Calculations on the reaction Ir(MeCp)(cod)* → Ir(cyclo[C(CH2)CHCHCHCH])(cod)* + H* on Ir(211) precovered with 7.7 NH per nm² (1.82 nm² cell, cod: 1,5-cyclooctadiene) with RPBE//rev-vdW-DF2 (remark: the reactant is unbound in this method, so this means little) yield an activation barrier from the adsorbed reactant of 1.46 eV.
Calculations on Snᵢ migration in cubic titanium carbide [#225] with optB86b-vdW on r2SCAN geometries (remark: not checked against measurements) yield a migration barrier (in all three dimensions) of 4.83 eV, a solution energy at the highest saddle (against bulk Sn) of 14.08 eV, an energy of the true interstitial above the lowest form, where it takes a host atom's site of 3.51 eV and a migration barrier as a true interstitial, never resting on a host atom's site of 1.32 eV.
With r2SCAN ΔSCF, we obtain for Ga on Zr's site next to Si on Zr's site in monoclinic ZrO2 [P21/c] (charge -1, atom: Ga with 6 O at 1.92 to 2.09 Å, part of the defect) (remark: such values missed their lab check, which had only other elements) a core-level Ga 2p binding-energy shift (relative to Ga on Zr's site at charge -1) of -0.08 eV, an initial-state part of the Ga 2p shift (relative to Ga on Zr's site at charge -1) of -0.12 eV and a final-state (screening) part of the Ga 2p shift (relative to Ga on Zr's site at charge -1) of 0.04 eV.
With r2SCAN, we obtain for the V_C–Br complex in cubic tantalum carbide [#225] (Br with 6 Ta and 12 C neighbors) (remark: rough, from a coarse k-mesh) a relaxation volume of 15.7 Å³.
Calculations on a sodium-for-antimony substitution in stibnite antimony sulfide [#62] (Wyckoff 4c, CN = 6 (S), d_avg = 2.84 Å) with HSE06 yield a transition level above valence band (+2/0) of 0.34 eV and a transition level below conduction band (+2/0) of 1.50 eV.
Calculations on a Hf atom (bonded to 4 O at 1.96 to 2.34 Å, 1 Al at 3.05 Å and 1 La at 3.33 Å; bonded to the added La; 2.8 Å into the monoclinic HfO2(001) from the electrode's outer plane) at La on Ti's site (0.5 Å outside the electrode's outer plane) in a stack of Ti₃AlC(001)/m-HfO₂(001)/Ti₃AlC(001) stack with r2SCAN (remark: one small model of the interface; atoms move off their sites; the stack's own moments are left out) yield a Bader charge of Hf (ground state) of 1.97 e and a gain of electrons on the atom with a core hole (in the bands within about 1 eV of the Fermi level) of 0.87.
With ωB97M-V//ωB97X-D3(BJ), we obtain for the gas-phase protolysis Rh(EtCp)(chd) + HI → Rh(chd)I + EtCpH (EtCpH: 1-ethylcyclopentadiene, chd: 1,3-cyclohexadiene) a Eckart tunneling factor at the highest transition state (100 °C) of 1, a Eckart tunneling factor at the highest transition state (200 °C) of 1, a Eckart tunneling factor at the highest transition state (300 °C) of 1 and a Eckart tunneling factor at the highest transition state (400 °C) of 1.
With r2SCAN+rVV10, we obtain for the band of the Ge-H stretch of GeH bonded to three Si (one mode per cell) at the reacting site after the step H2O(g) → OH* + H* (at neighbouring atoms of two dimers in one row (bare Ge and bare Ge)) on (2×1) reconstruction of clean Si(001) (cell area 2.4 nm²) (remark: the product may have lower forms) a harmonic wavenumber of 2100 cm-1, an anharmonic wavenumber (Morse estimate) of 2021 cm-1 and a harmonic wavenumber with D in place of H of 1495 cm-1.